WSSe (P-6m2), -3% equibiaxial strain in (0001), other strain components zero by LDA+SOC -> CBM effective mass 0.39 m₀
cadmium bromide, two-dimensional crystal by PET-OMat-S (machine-learned potential) -> lowest zone-centre optic mode frequency (negative when imaginary) 68.90 cm^-1
cubic BaTiO3 (Pm-3m), +2% uniaxial strain along [001] by DFT-PBE (remark: doubtful) -> hole effective mass (harmonic mean over directions) 1.212 m₀
Nb3AsP2 (C2), +2.4% biaxial strain in the (100) plane by DFT (r2SCAN) -> volume 17.0 Å3/atom
GeSi7 (R3m), +1.5% uniaxial strain along [0001] by DFT-PBEsol -> CBM effective mass 0.27 m₀
In2Al3N5 (R-3m) by DFT-PBEsol -> volume 10.0 Å3/atom
B3N2P (Imm2), +1.6% uniaxial strain along [100] by DFT (r2SCAN) -> volume 7.8 Å3/atom
SnTiS3Se (P3m1) by PBE+D3(BJ) -> length of lattice vector a 3.557 angstrom, c-axis lattice parameter 11.66 angstrom, calculated density 4.441 g/cm^3, average nearest-neighbor distance 2.516 angstrom
GeSi11 (Cm), under biaxial strain of +3.6% in the (001) plane by HSE06@PBE -> computed minimum vertical band gap 1.160 eV
In2AsSb (P-4m2), at the lattice parameters of In2PSb by DFT-PBE -> lowest zone-centre optic mode frequency (negative when imaginary) 36.17 cm^-1
gallium arsenide by mBJ -> computed minimum vertical band gap 1.206 eV [experimental value: band gap = 1.42 eV (300 K)]
GaLuO3 (C2/m) by DFT-PBE -> length of lattice vector a 11.43 angstrom, cell length b 3.248 angstrom, c-axis lattice parameter 7.001 angstrom, calculated density 7.749 g/cm^3, average nearest-neighbor distance 2.015 angstrom, β angle of the conventional unit cell 105.2 deg [experimental value: GaLuO3 (phase not stated): density = 8.8 g/cm³]
InPt4Pr (F-43m), under biaxial strain of +0.5% in the (001) plane by DFT-PBEsol -> N(E) within ~0.2 eV of EF 1.724 states/eV per atom, near-EF spin polarization 71.76 %, largest single-site spin moment (m_max) 1.831 Bohr magnetons, strain energy 0.630 meV/atom, average in-plane stress (tensile positive) 1.126 GPa
lead telluride, two-dimensional crystal by HSE06@PBE -> computed band gap Eg 1.45 eV
GaBNP (P3m1), at 10 GPa by MACE-MPA-0 (machine-learned potential) -> volume 11.2 Å3/atom
AlIn4As5 (Cm), under uniaxial strain of +1.5% in the [010] direction by DFT-PBEsol -> volume 27.2 Å3/atom
defect chalcopyrite cadmium aluminum selenide (I-4), under biaxial strain of +2.4% in the (001) plane by DFT-PBEsol -> strain energy 3.294 meV/atom, average in-plane stress (tensile positive) 0.889 GPa
Al3As2Sb (P3m1), under biaxial strain of +1% in the (10-10) plane by r²SCAN+rVV10 -> CBM effective mass 0.34 m₀
lead(II) oxide, two-dimensional crystal by DFT-PBEsol -> ionisation energy 4.69 eV
Hf2N2O (Cmc2_1) by DFT-PBE -> length of lattice vector a 10.92 angstrom, cell length b 6.382 angstrom, c-axis lattice parameter 5.829 angstrom, calculated density 6.554 g/cm^3, average nearest-neighbor distance 1.986 angstrom
ZrC (P63/mmc), started as NiAs type by DFT-PBEsol -> N(E) within ~0.2 eV of EF 0.297 states/eV per atom, average Fermi velocity 4.366 10⁵ m/s, relative energy (rocksalt phase = 0) 578.1 meV/atom
Al2FeF9 (P-3m1), under biaxial strain of +2% in the (0001) plane by DFT-PBE -> volume 13.4 Å3/atom
tetragonal PTO, under uniaxial strain of -0.75% in the [001] direction by LDA (VWN) -> computed minimum vertical band gap 2.812 eV
Al3In2BN6 (P3m1) by DFT (r2SCAN) -> E_form -0.71 eV/atom
NiCo2RuSi4 (R-3m), under uniaxial strain of -1.2% in the [11-20] direction by DFT-PBE -> c-axis lattice parameter 19.84 angstrom, calculated density 7.101 g/cm^3, average nearest-neighbor distance 2.413 angstrom, min. Si–1NN distance 2.396 angstrom, maximum first-shell bond length around silicon 2.959 angstrom, average strain perpendicular to the loading direction 0.464 %
Sr2OSe (R-3m) by GW (G₀W₀@PBE) -> computed band gap Eg 3.48 eV
lithium manganese phosphate (P-42_1m) by revPBE (remark: not the ground state) -> magnetization M 0.71 μB/atom
InCuO (Cmme) by DFT-PBEsol -> N(E) within ~0.4 eV of EF 0.166 states/eV per atom
PtHfS4 (P2/m), +1.5% equibiaxial strain in (100), other strain components zero by PBE+D3(BJ) -> CBM effective mass 0.44 m₀
ZnMg2O3 (P-3m1) by DFT (LDA) -> CBM effective mass 0.33 m₀
VNbTi2S8 (Pmmm), sheared by +4.5% between the [010] and [100] axes by SCAN -> magnetization M 0.13 μB/atom
Mg3B5C (Amm2) by PET-OMAD-S (machine-learned potential) (remark: without LO-TO splitting) -> top zone-centre optical mode 911 cm^-1